First-principles data

Within LC-ωPBE, a neutral O-site vacancy (V_{O}) in tetragonal NiBa3N2O (P4/mmm) (cell size N_atoms = 28) is found to have a theoretical gap between filled and empty levels of 3.789 eV, a net spin moment of the cell of 8 μB and a largest spin moment on one atom of 1.226 μB.

Within PBEsol, Pt substituting for Mg in ilmenite-type MgGeO3 (R-3) (1 in 8) is found to have a theoretical gap between filled and empty levels of 0.885 eV.